CoCuPt8 in Cmmm was studied in DFT-LDA, where its density of states within about 0.4 eV of the Fermi level equals 1.462 states/eV per atom, its spin polarisation near the Fermi level equals -14.81 % and its largest spin moment on one atom equals 1.772 μB.
Ag2AsGaO4 in P-3m1 was studied in HSE06 hybrid DFT, where its electron effective mass equals 0.53 m_e.